{"compound": "Zr2VSe6", "space_group": "R-3", "method": "r2SCAN+D3(BJ)+SOC", "density of states within about 0.4 eV of the Fermi level [states/eV per atom]": 0.457, "largest spin moment on one atom [μB]": 1.519, "largest orbital moment on one atom, in size [μB]": 0.032}
{"compound": "Ti-W-Ni compound Ti2WNi", "space_group": "P4/mmm, no. 123", "method": "r2SCAN meta-GGA", "lattice constant a [Å]": 3.113, "lattice constant c [Å]": 6.066, "density [g/cm³]": 9.555, "mean distance to the nearest neighbour [Å]": 2.666, "shortest distance between two atoms [Å]": 2.659}
{"compound": "YbMn2Ge2", "space_group": "I4/mmm", "system": "(100) surface, 3.9 Å film", "method": "HISS", "remark": "doubtful", "work function [eV]": 4.14}
{"compound": "indium lead iodide (InPb2I5)", "space_group": "Fmmm, no. 69", "system": "neutral I vacancy (V_I) (14-fold site), supercell of 32 atoms", "method": "DD-RSH-CAM", "remark": "doubtful", "net spin moment of the cell [μB]": 1}
{"compound": "beryllium telluride", "space_group": "F-43m, no. 216", "system": "Ge on the Te site (Ge_Te), on 1 of 27 sublattice sites", "method": "MACE-MPA-0 (machine-learned potential)", "substitution energy [eV]": 2.64}
{"compound": "Ag-Au-Ga compound Ag3AuGa3", "space_group": "Amm2, no. 38", "method": "MACE-MPA-0 (machine-learned potential)", "formation energy [eV per atom]": -0.03}
{"compound": "Ca-Pt-Pd compound Ca2PtPd", "space_group": "Fm-3m, no. 225", "system": "(1 1 0) surface, film thickness 9.7 Å", "method": "HSE06 hybrid DFT", "calculated band gap [eV]": 0.00}
{"compound": "SnHfSi2O7", "space_group": "C2, no. 5", "system": "Ge on the Si site (Ge_Si), 25% Ge-doped", "method": "HSE06 hybrid DFT", "remark": "doubtful: the cells may differ in a second way, such as a distortion that only some of them made, so their differences needn't come from the stated change", "calculated widest gap near the Fermi level [eV]": 4.147, "calculated gap between filled and empty levels [eV]": 4.147}
{"compound": "Co-Ni-Cu-Al compound CoNiCuAl3", "space_group": "P4mm, no. 99", "system": "Fe on the Ni site (Fe_Ni), on 1 of 4 sublattice sites", "method": "SevenNet-l3i5 (machine-learned potential)", "substitution energy [eV]": 0.32}
{"compound": "Sn3Ge5", "space_group": "Fmm2", "system": "Si substituting for Ge (site 2 of 3), 1 in 20", "method": "DFT-LDA", "density of states within about 0.4 eV of the Fermi level [states/eV per atom]": 0.066}
{"compound": "B2 VRu", "space_group": "Pm-3m, no. 221", "system": "Cu on the vanadium site (Cu_V), on 1 of 16 sublattice sites", "method": "PET-OMat-S (machine-learned potential)", "substitution energy [eV]": -0.23}
{"compound": "Na2TlPO4", "space_group": "I-42m", "system": "(100) surface, 5.6 Å film", "method": "MACE-MPA-0 (machine-learned potential)", "surface energy [J/m²]": 0.32}
{"compound": "indium antimonide (In3Sb2)", "space_group": "P-3m1, no. 164", "system": "(10-10) surface, film thickness 8.5 Å", "method": "MGGAC", "calculated band gap [eV]": 0.00}
{"compound": "InGaTe2", "system": "Pb substituting for In in a sheet, 1 in 9", "method": "r2SCAN meta-GGA", "net spin moment of the cell [μB]": 1, "largest spin moment on one atom [μB]": 0.181}
{"compound": "Ti-Ta-Mo compound TiTaMo2", "space_group": "Cmcm, no. 63", "system": "(0 0 1) surface, film thickness 4.5 Å", "method": "r2SCAN meta-GGA", "surface energy [J/m²]": 2.62}
{"compound": "ordered Hf0.75Ti0.25SeTe", "space_group": "P3m1, no. 156", "system": "neutral Te vacancy (V_Te) (site 1 of 4), supercell of 36 atoms", "method": "rVV10", "density of states within about 0.4 eV of the Fermi level [states/eV per atom]": 0.421}
{"compound": "ordered Ba0.5Sr0.5ZrAs2O8", "space_group": "C2/m, no. 12", "method": "r2SCAN50", "calculated band gap [eV]": 9.26}
{"compound": "NiSe2V2O10", "space_group": "P-1", "system": "neutral V vacancy, 30-atom cell, from the pure elements", "method": "SCAN+rVV10", "remark": "doubtful: it includes the strain energy of another functional's geometry", "formation energy [eV]": 14.05}
{"compound": "Mg-Pt-Pd-Ag compound Mg4Pt2PdAg", "space_group": "R-3m, no. 166", "method": "GGA-PBEsol", "bulk modulus [GPa]": 109}
{"compound": "LiH2N", "system": "Ni on the Li site (Ni_Li) in a sheet, 25% Ni-doped", "method": "MS2", "net spin moment of the cell [μB]": 1, "largest spin moment on one atom [μB]": 1.001}
{"compound": "lead tin oxide (Pb3SnO6)", "space_group": "R-3, no. 148", "system": "(11-20) surface, film thickness 5.9 Å", "method": "DFT-LDA", "electron affinity [eV]": 4.10}
{"compound": "Ti-Ta-W-Ru compound TiTaWRu", "space_group": "P4mm, no. 99", "method": "r2SCAN+rVV10", "formation energy [eV per atom]": -0.37}
{"compound": "Pt-Al-Sn compound Pt5AlSn", "space_group": "P4/mmm, no. 123", "system": "neutral Sn on the Pt site (Sn_Pt) (11-fold site), supercell size: 28 atoms, reference: pure elements", "method": "SevenNet-l3i5 (machine-learned potential)", "formation energy [eV]": 0.61}
{"compound": "ordered Cs0.25Rb0.75Au(10-10)", "space_group": "R-3m, no. 166", "system": "film thickness 8.3 Å", "method": "AM05", "electron affinity [eV]": 2.08}
{"compound": "indium bismuth telluride (In4BiTe2)", "space_group": "I41/amd, no. 141", "system": "S on the Te site (S_Te), on 1 of 8 sublattice sites", "method": "GGA-PBEsol", "substitution energy [eV]": -0.23}
{"compound": "magnesium scandium gold silicide (MgScAu2Si2)", "space_group": "P-6m2, no. 187", "system": "(11-20) surface, film thickness 4.2 Å", "method": "r2SCAN+SOC", "surface energy [J/m²]": 1.38}
{"compound": "Mn-Co compound MnCo", "space_group": "Pmma, no. 51", "method": "vdW-DF3-opt2", "density of states within about 0.4 eV of the Fermi level [states/eV per atom]": 1.133}
{"compound": "yttrium silicide (Y5Si3)", "space_group": "Fmmm, no. 69", "system": "Al on the Si site (Al_Si) (10-fold site), on 1 of 12 sublattice sites", "method": "optB88-vdW", "density of states within about 0.4 eV of the Fermi level [states/eV per atom]": 1.095}
{"compound": "RuGa2Al6", "space_group": "P31m", "system": "neutral Ru-on-Al antisite (13-fold site), 27-atom cell", "method": "AM05", "density of states within about 0.4 eV of the Fermi level [states/eV per atom]": 0.368}
{"compound": "NiC4N2H8O4", "space_group": "C2/m", "method": "HSE06 hybrid DFT", "calculated band gap [eV]": 3.47}
{"compound": "CdZnO2", "space_group": "R3m", "system": "neutral Zn vacancy (site 2 of 2), 32-atom cell, from the pure elements", "method": "N12", "remark": "doubtful: it includes the strain energy of another functional's geometry", "formation energy [eV]": 5.36}
{"compound": "Mg-Zn compound Mg5Zn", "space_group": "R32, no. 155", "system": "neutral Mg vacancy (V_Mg) (next to 10 Mg and 2 Zn), supercell of 48 atoms", "method": "r2SCAN meta-GGA", "mean outward shift of the defect site's first shell of neighbours [Å]": -0.042, "largest shift of a host atom [Å]": 0.133}